DFT results

GaAlN<sub>2</sub> (No. 26), neutral Al-site vacancy, 32-atom cell | DFT (PBEsol) | average outward displacement of the defect's nearest neighbors 0.200 Å | maximum host-atom displacement 0.223 Å
LaYAl<sub>2</sub>O<sub>6</sub> (No. 155), neutral La antisite on the Y site, 40-atom cell | DFT (PBE) | average outward displacement of the defect's nearest neighbors 0.112 Å | maximum host-atom displacement 0.112 Å
K<sub>2</sub>BrCl (No. 123), neutral Cl antisite on the Br site, 32-atom cell | DFT (PBEsol) | average outward displacement of the defect's nearest neighbors -0.047 Å | maximum host-atom displacement 0.048 Å
Ba<sub>2</sub>TiPbO<sub>6</sub> (No. 99), neutral Ba-site vacancy, 30-atom cell | DFT (r2SCAN) | average outward displacement of the defect's nearest neighbors 0.110 Å | maximum host-atom displacement 0.333 Å
hafnium zirconate (HfZrO<sub>4</sub>) (No. 7), neutral Hf-site vacancy, 24-atom cell | DFT (PBEsol) | average outward displacement of the defect's nearest neighbors 0.264 Å | maximum host-atom displacement 0.932 Å
Zn<sub>6</sub>S<sub>2</sub>Se<sub>3</sub>Te (No. 6), neutral Zn-site vacancy (site 1 of 6), 24-atom cell | DFT (r2SCAN) | average outward displacement of the defect's nearest neighbors -0.102 Å | maximum host-atom displacement 0.238 Å
BiSbTe<sub>3</sub> (No. 26), neutral Te antisite on the Bi site (site 1 of 2), 40-atom cell | PBE+D3(BJ) | average outward displacement of the defect's nearest neighbors -0.016 Å | maximum host-atom displacement 0.129 Å
α-SnO (P4/nmm), neutral Sn vacancy, 32-atom cell | PBE+D3(BJ) | average outward displacement of the defect's nearest neighbors 0.187 Å | maximum host-atom displacement 0.187 Å
Ba<sub>2</sub>ZrTiO<sub>6</sub> (No. 225), neutral Ba-site vacancy, 40-atom cell | DFT (r2SCAN) | average outward displacement of the defect's nearest neighbors 0.070 Å | maximum host-atom displacement 0.073 Å
Cd<sub>2</sub>SeTe (No. 160), neutral Cd-site vacancy (next to 1 Se and 3 Te), 32-atom cell | DFT (PBE) | average outward displacement of the defect's nearest neighbors -0.244 Å | maximum host-atom displacement 0.257 Å
In<sub>2</sub>PAs (No. 115), neutral In antisite on the As site, 32-atom cell | DFT (PBE) | average outward displacement of the defect's nearest neighbors 0.117 Å | maximum host-atom displacement 0.181 Å
ThCr4Al8 (I4/mmm), neutral Al vacancy (12-fold site), 26-atom cell | DFT (PBEsol) | average outward displacement of the defect's nearest neighbors -0.025 Å | maximum host-atom displacement 0.112 Å
ScVSi<sub>2</sub>S<sub>2</sub> (No. 99), neutral S-site vacancy (next to 4 Sc and 1 V), 24-atom cell | DFT (PBE) | average outward displacement of the defect's nearest neighbors 0.053 Å | maximum host-atom displacement 0.123 Å
O'3-sodium nickel dioxide (No. 12), neutral Ni antisite on the Na site, 36-atom cell | DFT (PBEsol) (remark: doubtful) | average outward displacement of the defect's nearest neighbors -0.225 Å | maximum host-atom displacement 0.498 Å
Sc<sub>4</sub>InN<sub>5</sub> (No. 166), neutral Sc-site vacancy (site 2 of 2), 30-atom cell | DFT (PBEsol) | average outward displacement of the defect's nearest neighbors 0.160 Å | maximum host-atom displacement 0.164 Å
Hf<sub>3</sub>ZrS<sub>5</sub>Se<sub>3</sub> (No. 8), neutral Se antisite on the S site (site 2 of 5), 24-atom cell | PBE+D3(BJ) | average outward displacement of the defect's nearest neighbors 0.024 Å | maximum host-atom displacement 0.027 Å
Ge<sub>3</sub>Si<sub>3</sub>N<sub>8</sub> (No. 5), neutral Ge antisite on the Si site (site 2 of 2), 28-atom cell | DFT (PBEsol) | average outward displacement of the defect's nearest neighbors 0.090 Å | maximum host-atom displacement 0.093 Å
Cu2ZnSnS2Se2 (Fmm2), neutral S vacancy, 32-atom cell | DFT (PBEsol) | average outward displacement of the defect's nearest neighbors 0.322 Å | maximum host-atom displacement 0.626 Å
inverse Heusler Mn2RuSi (F-43m), neutral Mn vacancy (next to 4 Mn and 4 Ru), 32-atom cell | DFT (PBE) (remark: doubtful: the cells may be in different spin or electronic states, so their differences needn't come from the stated change) | average outward displacement of the defect's nearest neighbors -0.027 Å | maximum host-atom displacement 0.091 Å
Sn2PtSSe5 (P3m1), neutral Se-on-Sn antisite (site 1 of 2), 36-atom cell | rev-vdW-DF2 | average outward displacement of the defect's nearest neighbors -0.023 Å | maximum host-atom displacement 0.038 Å
sulvanite-type copper tantalum sulfide (No. 215), neutral Ta-site vacancy, 32-atom cell | DFT (r2SCAN) | average outward displacement of the defect's nearest neighbors -0.112 Å | maximum host-atom displacement 0.203 Å
Ga<sub>2</sub>AlP<sub>3</sub> (No. 156), neutral Ga-site vacancy (site 3 of 4), 48-atom cell | DFT (PBEsol) | average outward displacement of the defect's nearest neighbors -0.140 Å | maximum host-atom displacement 0.190 Å
Cd2HgZnS4 (P3m1), neutral Hg-on-Cd antisite (site 2 of 2), 32-atom cell | DFT (PBEsol) | average outward displacement of the defect's nearest neighbors 0.018 Å | maximum host-atom displacement 0.037 Å
Ta2VOs (Fm-3m), neutral V-on-Ta antisite, 32-atom cell | DFT (PBE) | average outward displacement of the defect's nearest neighbors -0.030 Å | maximum host-atom displacement 0.041 Å